In-Ga-Zn oxide (amorphous, 2:3:1 metal atomic ratio), Ga atom (bonded to 5 O; 3.27 Å from the defect) at interstitial H (charge -1; as a hydroxyl; nearest metals Zn at 2.4 Å, Zn at 2.5 Å, In at 2.6 Å, Ga at 2.9 Å and Ga at 3.3 Å) / DFT (r2SCAN) (remark: not checked against measurements; a learned potential made the glass; metals trap two of the electrons, and in HSE06 such forms are almost never as stable as charge +1; includes a lasting rearrangement of the glass; without the cell's charged background, about 0.2 eV higher per unit of positive charge; with the core hole its sign may differ) / initial-state Ga 1s core-level binding energy shift relative to the Ga average in the defect-free film: -0.56 eV / ΔE_B(Ga 1s, initial state) with respect to the same site in the defect-free cell: -0.10 eV
amorphous In-Ga-O with In:Ga = 1:2, Ga atom (bonded to 5 O; 3.94 Å from the defect) at an O vacancy holding one H (charge +1; as H on metal; the missing O was bonded to 2 In and 1 Ga; nearest metals Ga at 1.9 Å, In at 2.7 Å, Ga at 3.0 Å, Ga at 3.2 Å and In at 3.2 Å) / DFT (r2SCAN) (remark: not checked against measurements; a learned potential made the glass; without the cell's charged background, about 0.2 eV higher per unit of positive charge; with the core hole its sign may differ) / initial-state Ga 1s core-level binding energy shift relative to the Ga average in the defect-free film: 0.05 eV / ΔE_B(Ga 1s, initial state) with respect to the same site in the defect-free cell: -0.08 eV